Computed values

| Compound | Space group | Functional | Result |
|---|---|---|---|
| AuF₂ | Cmce | HSE06 | calculated electronic band gap 2.22 eV |
| stannite Cu₂CdGeS₄ | - | r2SCAN | Pugh ratio (K/G) 2.60; longitudinal elastic wave velocity (v_l) 5.03 km s⁻¹; transverse sound velocity 2.54 km s⁻¹; average sound velocity 2.85 km s⁻¹; Debye temperature 313 K; minimum lattice thermal conductivity 0.77 W/mK |